DFT results

Q: What does GGA-PBEsol give for B4PAs2Sb [R3m]?
A: The hole mass (harmonic mean over directions) is 0.270 m_e.

Q: What does GGA-PBE give for Na3CoO3 [I-43m] (remark: doubtful)?
A: The hole mass (harmonic mean over directions) is 2.435 m_e.

Task: estimate the r2SCAN meta-GGA result for trigonal InGaN$_{2}$ [P3m1] (+3% biaxial strain in the (11-20) plane) (remark: doubtful: the gap is so narrow that the bands may be inverted).
Answer: hole mass (harmonic mean over directions) 0.131 m_e

Task: estimate the DFT-LDA result for monoclinic Ga$_{7}$AlN$_{8}$ [Cm] (-1.5% uniaxial strain along [010], other dimensions held).
Answer: hole mass (harmonic mean over directions) 0.462 m_e

Q: What does LAK give for tetragonal MgO [P4$_{2}$/mnm] (-2% uniaxial strain along [001])?
A: The hole mass (harmonic mean over directions) is 2.173 m_e, the energy relative to the unstrained cell is 2.475 meV/atom and the uniaxial stress, positive in tension is -3.093 GPa.

Q: What does rev-vdW-DF2 give for rhombohedral GeBi$_{2}$Te$_{4}$ [R$\bar{3}$m]?
A: The hole mass (harmonic mean over directions) is 0.088 m_e.

Task: estimate the r2SCAN+D3(BJ) result for orthorhombic Sb2Se3 [Pnma] (+2% biaxial strain in the (100) plane).
Answer: hole mass (harmonic mean over directions) 0.608 m_e, energy relative to the unstrained cell 4.571 meV/atom and mean in-plane stress, positive in tension 1.303 GPa

Task: estimate the r2SCAN meta-GGA result for tetragonal SiO$_{2}$ [I4/mmm] (+1.5% biaxial strain in the (001) plane, other dimensions held) (remark: doubtful).
Answer: hole mass (harmonic mean over directions) 1.666 m_e